Relaxed structures from a DFT study of SiH2CH3 adsorbed on Si-terminated IrSi(011) (axes b < a < c) precovered with 8.9 Cl per nm²

They can include metastable forms and reference structures, such as a clean host or a free molecule. Learned potentials proposed many of the starting structures, and made any amorphous part.

A slab (CCl14H5Ir48Si49), relaxed in rev-vdW-DF2 with the first 48 atoms held:
117
Lattice="13.176 0 0 -5.5698 11.9409 0 0 0 25" pbc="T T F"
Si 6.923 2.416 6
Si -0.296 2.818 6
Si 2.237 5.401 6
Si 8.194 5.803 6
Si -2.449 8.386 6
Si 3.507 8.788 6
Si 6.04 11.371 6
Si -1.179 11.774 6
Ir 0.398 0.6 6.788
Ir 4.62 2.107 6.788
Ir 8.888 3.585 6.788
Ir -0.066 5.092 6.788
Ir 4.201 6.571 6.788
Ir 8.423 8.078 6.788
Ir -0.485 9.556 6.788
Ir 3.737 11.063 6.788
Ir 6.696 0.194 7.05
Ir 10.963 1.672 7.05
Ir 2.009 3.179 7.05
Ir 6.277 4.657 7.05
Ir -2.677 6.164 7.05
Ir 1.59 7.643 7.05
Ir 5.812 9.15 7.05
Ir -3.096 10.628 7.05
Si 2.703 0.961 7.837
Si 8.66 1.364 7.837
Si 11.193 3.947 7.837
Si 3.973 4.349 7.837
Si 6.506 6.932 7.837
Si -0.713 7.334 7.837
Si 1.82 9.917 7.837
Si 7.777 10.319 7.837
Si 12.434 0.724 8.916
Si 5.215 1.126 8.916
Si 7.747 3.709 8.916
Si 0.528 4.111 8.916
Si 3.061 6.694 8.916
Si 9.018 7.096 8.916
Si -1.625 9.68 8.916
Si 4.331 10.082 8.916
Ir 10.131 0.415 9.704
Ir 1.222 1.894 9.704
Ir 5.444 3.401 9.704
Ir 9.712 4.879 9.704
Ir 0.758 6.386 9.704
Ir 5.025 7.864 9.704
Ir -3.929 9.371 9.704
Ir 0.339 10.849 9.704
Ir 7.112 5.959 9.944
Ir -1.84 7.495 9.895
Ir 7.537 1.528 9.991
Ir -1.35 2.995 10.012
Ir 2.846 4.506 9.97
Ir 2.426 8.964 10.005
Ir 6.64 10.467 9.956
Ir -2.259 11.933 10.007
Si 3.499 2.29 10.743
Si 9.549 2.662 10.74
Si -1.205 5.313 10.718
Si 4.839 5.641 10.741
Si 7.317 8.255 10.731
Si 2.616 11.26 10.739
Si 0.113 8.624 10.805
Si -4.531 11.577 10.766
Si 0.132 2.027 11.829
Si 6.037 2.441 11.822
Si 1.365 5.465 11.823
Si 3.918 8.028 11.819
Si -0.789 10.948 11.847
Si 5.199 11.462 11.828
Si 8.632 5.075 11.859
Si -3.277 8.445 11.866
Ir 6.308 4.726 12.541
Ir -2.55 6.238 12.508
Ir 6.746 0.235 12.57
Ir 10.999 1.758 12.637
Ir 2.08 3.247 12.558
Ir 1.635 7.699 12.636
Ir 5.881 9.233 12.555
Ir 8.338 2.8 12.732
Ir -0.556 4.248 12.732
Ir 7.948 7.274 12.723
Ir 4.117 1.258 12.783
Ir 3.703 5.805 12.793
Ir 3.263 10.26 12.762
Ir -3.061 10.631 12.804
Ir 7.536 11.789 12.819
Ir -0.932 8.811 13.006
Si 8.968 0.635 13.629
Si 4.268 3.59 13.628
Si 10.341 4.021 13.607
Si 5.721 6.888 13.606
Si 1.909 0.911 13.711
Si -0.44 6.525 13.678
Si 8.088 9.518 13.676
Si 1.083 9.898 13.711
Cl 0.818 3.625 14.647
Cl 5.513 0.608 14.688
Cl 11.851 0.836 14.736
Cl 7.162 3.777 14.656
Cl 2.525 6.769 14.723
H -1.008 8.568 14.656
Cl 4.651 9.59 14.663
Si -2.506 9.463 14.842
H -3.271 8.198 15.062
Cl 8.836 0.689 15.695
Cl 4.166 3.617 15.696
Cl 10.266 4.084 15.67
Cl 5.906 6.781 15.665
Cl 7.759 9.704 15.749
Cl 1.921 0.942 15.786
Cl -0.453 6.404 15.767
Cl 1.283 9.806 15.78
C -2.024 10.14 16.517
H -1.398 11.036 16.467
H -1.468 9.336 17.026
H -2.937 10.356 17.086

A slab (CCl14H5Ir48Si49), relaxed in rev-vdW-DF2 with the first 48 atoms held:
117
Lattice="13.176 0 0 -5.5698 11.9409 0 0 0 25" pbc="T T F"
Si 6.923 2.416 6
Si -0.296 2.818 6
Si 2.237 5.401 6
Si 8.194 5.803 6
Si -2.449 8.386 6
Si 3.507 8.788 6
Si 6.04 11.371 6
Si -1.179 11.774 6
Ir 0.398 0.6 6.788
Ir 4.62 2.107 6.788
Ir 8.888 3.585 6.788
Ir -0.066 5.092 6.788
Ir 4.201 6.571 6.788
Ir 8.423 8.078 6.788
Ir -0.485 9.556 6.788
Ir 3.737 11.063 6.788
Ir 6.696 0.194 7.05
Ir 10.963 1.672 7.05
Ir 2.009 3.179 7.05
Ir 6.277 4.657 7.05
Ir -2.677 6.164 7.05
Ir 1.59 7.643 7.05
Ir 5.812 9.15 7.05
Ir -3.096 10.628 7.05
Si 2.703 0.961 7.837
Si 8.66 1.364 7.837
Si 11.193 3.947 7.837
Si 3.973 4.349 7.837
Si 6.506 6.932 7.837
Si -0.713 7.334 7.837
Si 1.82 9.917 7.837
Si 7.777 10.319 7.837
Si 12.434 0.724 8.916
Si 5.215 1.126 8.916
Si 7.747 3.709 8.916
Si 0.528 4.111 8.916
Si 3.061 6.694 8.916
Si 9.018 7.096 8.916
Si -1.625 9.68 8.916
Si 4.331 10.082 8.916
Ir 10.131 0.415 9.704
Ir 1.222 1.894 9.704
Ir 5.444 3.401 9.704
Ir 9.712 4.879 9.704
Ir 0.758 6.386 9.704
Ir 5.025 7.864 9.704
Ir -3.929 9.371 9.704
Ir 0.339 10.849 9.704
Ir 7.516 1.493 9.942
Ir 7.127 5.973 9.901
Ir -2.26 11.932 9.934
Ir -1.365 2.997 10.005
Ir 2.844 4.49 10.008
Ir -1.845 7.494 9.983
Ir 2.438 8.954 9.967
Ir 6.655 10.478 9.995
Si 9.511 2.637 10.744
Si -1.205 5.293 10.742
Si 4.867 5.622 10.7
Si 7.32 8.24 10.74
Si 0.148 8.648 10.732
Si 2.608 11.255 10.717
Si -4.502 11.604 10.744
Si 3.549 2.248 10.839
Si 0.145 2.042 11.828
Si 1.334 5.421 11.82
Si 3.907 8.002 11.808
Si -3.331 8.457 11.832
Si 5.169 11.41 11.82
Si 6.054 2.45 11.867
Si 8.556 5.001 11.861
Si -0.762 11.088 11.853
Ir 6.237 4.755 12.489
Ir 1.583 7.71 12.542
Ir 11.007 1.723 12.601
Ir 2.059 3.223 12.65
Ir -2.658 6.214 12.561
Ir 5.85 9.181 12.558
Ir -3.043 10.744 12.588
Ir 6.754 0.252 12.733
Ir 8.353 2.779 12.737
Ir 3.622 5.787 12.714
Ir -1.037 8.776 12.749
Ir 3.241 10.23 12.724
Ir -0.584 4.261 12.768
Ir 7.938 7.291 12.798
Ir 7.481 11.735 12.763
Ir 4.194 1.385 13.065
Si 9.008 0.562 13.634
Si 10.315 3.876 13.634
Si -0.454 6.587 13.617
Si 5.719 6.809 13.641
Si 0.988 9.9 13.642
Si 1.891 0.921 13.709
Si 4.336 3.702 13.719
Si 8.055 9.563 13.659
Cl 2.468 6.761 14.633
Cl 11.928 0.827 14.674
H 4.111 0.875 14.663
Cl 0.78 3.66 14.705
Cl 9.307 6.558 14.694
Cl 4.62 9.483 14.65
Cl -2.165 9.786 14.705
Si 5.932 1.015 14.846
H 6.702 3.446 15.144
Cl 9.08 0.349 15.712
C 6.656 2.514 15.725
Cl 10.347 3.75 15.708
Cl -0.565 6.586 15.683
Cl 5.787 6.726 15.707
Cl 1.117 9.627 15.697
Cl 7.95 9.573 15.722
Cl 1.777 0.817 15.789
Cl 3.926 3.904 15.759
H 5.663 0.019 15.913
H 7.674 2.261 16.036
H 6.063 2.693 16.632

A slab (CCl14H5Ir48Si49), relaxed in rev-vdW-DF2 with the first 48 atoms held:
117
Lattice="13.176 0 0 -5.5698 11.9409 0 0 0 25" pbc="T T F"
Si 6.923 2.416 6
Si -0.296 2.818 6
Si 2.237 5.401 6
Si 8.194 5.803 6
Si -2.449 8.386 6
Si 3.507 8.788 6
Si 6.04 11.371 6
Si -1.179 11.774 6
Ir 0.398 0.6 6.788
Ir 4.62 2.107 6.788
Ir 8.888 3.585 6.788
Ir -0.066 5.092 6.788
Ir 4.201 6.571 6.788
Ir 8.423 8.078 6.788
Ir -0.485 9.556 6.788
Ir 3.737 11.063 6.788
Ir 6.696 0.194 7.05
Ir 10.963 1.672 7.05
Ir 2.009 3.179 7.05
Ir 6.277 4.657 7.05
Ir -2.677 6.164 7.05
Ir 1.59 7.643 7.05
Ir 5.812 9.15 7.05
Ir -3.096 10.628 7.05
Si 2.703 0.961 7.837
Si 8.66 1.364 7.837
Si 11.193 3.947 7.837
Si 3.973 4.349 7.837
Si 6.506 6.932 7.837
Si -0.713 7.334 7.837
Si 1.82 9.917 7.837
Si 7.777 10.319 7.837
Si 12.434 0.724 8.916
Si 5.215 1.126 8.916
Si 7.747 3.709 8.916
Si 0.528 4.111 8.916
Si 3.061 6.694 8.916
Si 9.018 7.096 8.916
Si -1.625 9.68 8.916
Si 4.331 10.082 8.916
Ir 10.131 0.415 9.704
Ir 1.222 1.894 9.704
Ir 5.444 3.401 9.704
Ir 9.712 4.879 9.704
Ir 0.758 6.386 9.704
Ir 5.025 7.864 9.704
Ir -3.929 9.371 9.704
Ir 0.339 10.849 9.704
Ir 3.317 0.002 9.949
Ir -1.364 2.986 9.888
Ir 7.116 5.967 9.944
Ir 6.645 10.459 9.943
Ir 7.523 1.514 10.011
Ir 2.843 4.481 9.971
Ir -1.841 7.472 9.96
Ir 2.424 8.95 9.974
Si 9.538 2.651 10.711
Si 4.831 5.635 10.744
Si 7.325 8.249 10.746
Si 2.612 11.252 10.732
Si -4.519 11.6 10.744
Si 3.521 2.262 10.84
Si -1.173 5.252 10.76
Si 0.129 8.641 10.776
Si 6.031 2.432 11.849
Si 8.616 5.044 11.815
Si 1.379 5.474 11.819
Si 3.911 8.049 11.808
Si -3.273 8.472 11.809
Si 0.132 2.087 11.859
Si -0.719 11.1 11.859
Si 5.204 11.467 11.852
Ir 10.991 1.822 12.466
Ir 6.32 4.751 12.533
Ir 5.874 9.233 12.522
Ir 2.065 3.285 12.641
Ir -2.631 6.246 12.561
Ir 1.631 7.736 12.576
Ir -3.019 10.755 12.578
Ir 7.491 11.779 12.726
Ir 6.749 0.264 12.823
Ir 8.365 2.8 12.784
Ir -0.544 4.356 12.841
Ir 3.716 5.838 12.814
Ir 7.963 7.346 12.821
Ir 3.26 10.291 12.757
Ir -0.954 8.823 12.86
Ir 4.166 1.427 13.064
Si 9.136 0.636 13.64
Si 1.819 0.935 13.687
Si 10.425 3.84 13.674
Si -0.421 6.622 13.693
Si 5.734 6.903 13.658
Si 8.062 9.599 13.653
Si 1.043 9.913 13.733
Si 4.273 3.703 13.753
Cl 7.166 3.802 14.649
Cl 4.631 9.493 14.64
H 3.989 1.156 14.713
Cl 0.834 3.664 14.742
Cl 9.318 6.535 14.694
Cl 2.452 6.75 14.693
Cl -2.397 9.576 14.689
Si 5.59 0.438 14.899
H -0.707 11.16 15.312
Cl 9.468 0.559 15.682
Cl 10.479 3.779 15.741
Cl 5.842 6.788 15.725
Cl 7.794 9.721 15.703
Cl 1.642 0.816 15.763
Cl 4.121 3.834 15.825
Cl -0.56 6.651 15.761
Cl 1.376 9.647 15.791
H 6.808 2.071 16.439
C 6.181 1.18 16.51
H 6.738 0.384 17.025
H 5.281 1.415 17.101

A slab (CCl14H5Ir48Si49), relaxed in rev-vdW-DF2 with the first 48 atoms held:
117
Lattice="13.176 0 0 -5.5698 11.9409 0 0 0 25" pbc="T T F"
Si 6.923 2.416 6
Si -0.296 2.818 6
Si 2.237 5.401 6
Si 8.194 5.803 6
Si -2.449 8.386 6
Si 3.507 8.788 6
Si 6.04 11.371 6
Si -1.179 11.774 6
Ir 0.398 0.6 6.788
Ir 4.62 2.107 6.788
Ir 8.888 3.585 6.788
Ir -0.066 5.092 6.788
Ir 4.201 6.571 6.788
Ir 8.423 8.078 6.788
Ir -0.485 9.556 6.788
Ir 3.737 11.063 6.788
Ir 6.696 0.194 7.05
Ir 10.963 1.672 7.05
Ir 2.009 3.179 7.05
Ir 6.277 4.657 7.05
Ir -2.677 6.164 7.05
Ir 1.59 7.643 7.05
Ir 5.812 9.15 7.05
Ir -3.096 10.628 7.05
Si 2.703 0.961 7.837
Si 8.66 1.364 7.837
Si 11.193 3.947 7.837
Si 3.973 4.349 7.837
Si 6.506 6.932 7.837
Si -0.713 7.334 7.837
Si 1.82 9.917 7.837
Si 7.777 10.319 7.837
Si 12.434 0.724 8.916
Si 5.215 1.126 8.916
Si 7.747 3.709 8.916
Si 0.528 4.111 8.916
Si 3.061 6.694 8.916
Si 9.018 7.096 8.916
Si -1.625 9.68 8.916
Si 4.331 10.082 8.916
Ir 10.131 0.415 9.704
Ir 1.222 1.894 9.704
Ir 5.444 3.401 9.704
Ir 9.712 4.879 9.704
Ir 0.758 6.386 9.704
Ir 5.025 7.864 9.704
Ir -3.929 9.371 9.704
Ir 0.339 10.849 9.704
Ir -1.366 2.984 9.895
Ir -1.839 7.473 9.925
Ir 6.642 10.447 9.931
Ir 3.32 0.001 10.003
Ir 7.522 1.515 9.958
Ir 2.844 4.499 9.959
Ir 7.116 5.962 9.962
Ir 2.422 8.955 10.016
Si 9.521 2.653 10.718
Si -1.177 5.264 10.74
Si 7.352 8.239 10.748
Si 2.623 11.263 10.727
Si -4.532 11.586 10.723
Si 3.505 2.293 10.755
Si 4.841 5.623 10.769
Si 0.113 8.623 10.837
Si 6.068 2.457 11.821
Si 8.636 5.038 11.821
Si 1.378 5.486 11.824
Si 3.913 7.995 11.814
Si -3.239 8.484 11.832
Si 5.231 11.423 11.844
Si 0.116 2.054 11.851
Si -0.742 10.993 11.851
Ir 10.98 1.759 12.441
Ir -2.589 6.292 12.493
Ir 5.904 9.198 12.493
Ir 6.811 0.276 12.59
Ir 2.069 3.277 12.561
Ir 6.332 4.71 12.578
Ir 1.64 7.692 12.681
Ir 3.278 10.209 12.725
Ir 7.521 11.77 12.723
Ir 4.13 1.294 12.805
Ir 8.443 2.843 12.83
Ir -0.58 4.3 12.807
Ir 3.744 5.815 12.843
Ir 7.963 7.293 12.827
Ir -3.035 10.678 12.767
Ir -0.893 8.872 13.05
Si 9.128 0.609 13.599
Si 1.853 0.932 13.662
Si 4.273 3.589 13.663
Si -0.412 6.562 13.699
Si 5.751 6.872 13.689
Si 8.115 9.566 13.66
Si 1.124 9.933 13.736
Si 10.483 3.699 13.781
Cl 9.291 6.263 14.631
Cl 4.644 9.501 14.614
Cl 5.581 0.644 14.697
Cl 0.865 3.676 14.669
Cl 7.147 3.694 14.699
H -1.068 8.606 14.699
Cl 2.514 6.747 14.765
Si -2.425 9.683 14.863
H -3.278 8.521 15.206
Cl 9.238 0.535 15.661
Cl 1.75 0.961 15.735
Cl 4.143 3.6 15.732
Cl 7.654 9.905 15.681
Cl 10.602 3.62 15.838
Cl -0.51 6.435 15.788
Cl 5.853 6.777 15.758
Cl 1.349 9.858 15.802
C -1.951 10.404 16.522
H -1.382 11.337 16.497
H -1.351 9.628 17.024
H -2.879 10.552 17.091

A slab (CCl14H5Ir48Si49), relaxed in rev-vdW-DF2 with the first 48 atoms held:
117
Lattice="13.176 0 0 -5.5698 11.9409 0 0 0 25" pbc="T T F"
Si 6.923 2.416 6
Si -0.296 2.818 6
Si 2.237 5.401 6
Si 8.194 5.803 6
Si -2.449 8.386 6
Si 3.507 8.788 6
Si 6.04 11.371 6
Si -1.179 11.774 6
Ir 0.398 0.6 6.788
Ir 4.62 2.107 6.788
Ir 8.888 3.585 6.788
Ir -0.066 5.092 6.788
Ir 4.201 6.571 6.788
Ir 8.423 8.078 6.788
Ir -0.485 9.556 6.788
Ir 3.737 11.063 6.788
Ir 6.696 0.194 7.05
Ir 10.963 1.672 7.05
Ir 2.009 3.179 7.05
Ir 6.277 4.657 7.05
Ir -2.677 6.164 7.05
Ir 1.59 7.643 7.05
Ir 5.812 9.15 7.05
Ir -3.096 10.628 7.05
Si 2.703 0.961 7.837
Si 8.66 1.364 7.837
Si 11.193 3.947 7.837
Si 3.973 4.349 7.837
Si 6.506 6.932 7.837
Si -0.713 7.334 7.837
Si 1.82 9.917 7.837
Si 7.777 10.319 7.837
Si 12.434 0.724 8.916
Si 5.215 1.126 8.916
Si 7.747 3.709 8.916
Si 0.528 4.111 8.916
Si 3.061 6.694 8.916
Si 9.018 7.096 8.916
Si -1.625 9.68 8.916
Si 4.331 10.082 8.916
Ir 10.131 0.415 9.704
Ir 1.222 1.894 9.704
Ir 5.444 3.401 9.704
Ir 9.712 4.879 9.704
Ir 0.758 6.386 9.704
Ir 5.025 7.864 9.704
Ir -3.929 9.371 9.704
Ir 0.339 10.849 9.704
Ir 7.132 5.978 9.906
Ir 2.429 8.945 9.947
Ir 3.35 0.049 10.049
Ir 7.51 1.472 9.984
Ir -1.368 2.989 9.992
Ir 2.847 4.529 10
Ir -1.849 7.486 9.966
Ir 6.663 10.483 10.007
Si 3.514 2.338 10.743
Si -1.201 5.285 10.747
Si 4.879 5.639 10.707
Si 7.316 8.244 10.749
Si 0.148 8.633 10.738
Si -4.486 11.593 10.749
Si 9.518 2.634 10.762
Si 2.611 11.229 10.757
Si 0.146 2.052 11.82
Si 1.336 5.45 11.828
Si 3.92 8.039 11.812
Si -3.318 8.454 11.833
Si 5.184 11.436 11.826
Si 6.125 2.45 11.875
Si 8.568 5.003 11.867
Si -0.688 11.041 11.878
Ir 6.242 4.749 12.492
Ir 11.042 1.752 12.628
Ir 2.084 3.235 12.586
Ir -2.644 6.226 12.565
Ir 1.618 7.73 12.56
Ir 5.862 9.204 12.568
Ir -3.023 10.709 12.627
Ir 3.641 5.81 12.71
Ir 4.173 1.287 12.819
Ir 8.393 2.794 12.775
Ir -0.566 4.293 12.788
Ir 7.934 7.283 12.8
Ir -0.995 8.771 12.78
Ir 3.273 10.282 12.788
Ir 7.499 11.741 12.759
Ir 6.794 0.272 12.896
Si 4.327 3.665 13.622
Si -0.44 6.584 13.649
Si 9.104 0.599 13.677
Si 1.913 0.908 13.654
Si 10.341 3.905 13.659
Si 5.725 6.802 13.653
Si 8.084 9.56 13.652
Si 1.019 9.84 13.665
H 6.876 0.054 14.503
Cl 12.003 0.847 14.694
Cl 0.819 3.626 14.683
Cl 9.313 6.567 14.699
Cl 2.482 6.762 14.656
Cl 4.66 9.475 14.684
Cl -2.174 9.75 14.723
Si 5.503 1.243 14.817
H 6.801 3.381 15.261
H 4.888 0.253 15.744
Cl 1.948 0.835 15.73
Cl 3.902 3.833 15.677
Cl 10.373 3.778 15.733
Cl -0.541 6.592 15.716
Cl 5.795 6.69 15.72
Cl 7.958 9.591 15.718
Cl 1.066 9.752 15.747
Cl 9.192 0.415 15.765
C 6.542 2.456 15.8
H 7.472 1.942 16.068
H 6.008 2.72 16.72

A slab (Cl14Ir48Si48), relaxed in rev-vdW-DF2 with the first 48 atoms held:
110
Lattice="13.176 0 0 -5.5698 11.9409 0 0 0 25" pbc="T T F"
Si 6.923 2.416 6
Si -0.296 2.818 6
Si 2.237 5.401 6
Si 8.194 5.803 6
Si -2.449 8.386 6
Si 3.507 8.788 6
Si 6.04 11.371 6
Si -1.179 11.774 6
Ir 0.398 0.6 6.788
Ir 4.62 2.107 6.788
Ir 8.888 3.585 6.788
Ir -0.066 5.092 6.788
Ir 4.201 6.571 6.788
Ir 8.423 8.078 6.788
Ir -0.485 9.556 6.788
Ir 3.737 11.063 6.788
Ir 6.696 0.194 7.05
Ir 10.963 1.672 7.05
Ir 2.009 3.179 7.05
Ir 6.277 4.657 7.05
Ir -2.677 6.164 7.05
Ir 1.59 7.643 7.05
Ir 5.812 9.15 7.05
Ir -3.096 10.628 7.05
Si 2.703 0.961 7.837
Si 8.66 1.364 7.837
Si 11.193 3.947 7.837
Si 3.973 4.349 7.837
Si 6.506 6.932 7.837
Si -0.713 7.334 7.837
Si 1.82 9.917 7.837
Si 7.777 10.319 7.837
Si 12.434 0.724 8.916
Si 5.215 1.126 8.916
Si 7.747 3.709 8.916
Si 0.528 4.111 8.916
Si 3.061 6.694 8.916
Si 9.018 7.096 8.916
Si -1.625 9.68 8.916
Si 4.331 10.082 8.916
Ir 10.131 0.415 9.704
Ir 1.222 1.894 9.704
Ir 5.444 3.401 9.704
Ir 9.712 4.879 9.704
Ir 0.758 6.386 9.704
Ir 5.025 7.864 9.704
Ir -3.929 9.371 9.704
Ir 0.339 10.849 9.704
Ir 7.106 5.961 9.948
Ir -1.848 7.484 9.881
Ir -2.254 11.933 9.881
Ir 7.536 1.522 9.998
Ir -1.355 2.99 9.995
Ir 2.847 4.492 9.967
Ir 2.438 8.968 9.984
Ir 6.641 10.477 9.992
Si -1.175 5.288 10.709
Si 7.302 8.265 10.743
Si 0.14 8.618 10.743
Si -4.527 11.603 10.736
Si 3.51 2.258 10.77
Si 9.548 2.657 10.757
Si 4.825 5.648 10.762
Si 2.616 11.253 10.784
Si 0.139 2.053 11.841
Si 6.054 2.486 11.828
Si 1.398 5.478 11.824
Si 3.963 8.09 11.841
Si 5.191 11.469 11.847
Si 8.615 5.084 11.858
Si -3.274 8.464 11.898
Si -0.755 11.04 11.861
Ir -2.553 6.234 12.444
Ir -3.061 10.778 12.478
Ir 6.751 0.287 12.619
Ir 11.01 1.783 12.639
Ir 2.074 3.271 12.577
Ir 6.318 4.767 12.561
Ir 1.649 7.744 12.59
Ir 7.967 7.29 12.715
Ir -0.996 8.809 12.742
Ir 5.907 9.265 12.661
Ir 8.359 2.825 12.766
Ir -0.534 4.312 12.78
Ir 3.728 5.85 12.835
Ir 3.265 10.322 12.845
Ir 7.535 11.79 12.842
Ir 4.154 1.378 12.86
Si 10.351 4.054 13.617
Si -0.466 6.608 13.627
Si 5.742 6.939 13.646
Si 8.266 9.546 13.619
Si 8.978 0.664 13.691
Si 1.959 0.863 13.715
Si 4.269 3.65 13.696
Si 0.976 9.894 13.664
Cl 5.525 0.633 14.742
Cl 11.878 0.808 14.728
Cl 0.822 3.606 14.686
Cl 7.141 3.784 14.676
Cl 2.452 6.79 14.712
Cl 4.677 9.62 14.752
Cl 10.277 4.144 15.677
Cl -0.655 6.747 15.676
Cl 5.958 6.827 15.7
Cl 8.578 9.352 15.65
Cl 1.023 9.781 15.73
Cl 8.854 0.725 15.755
Cl 2.012 0.791 15.778
Cl 4.136 3.695 15.761
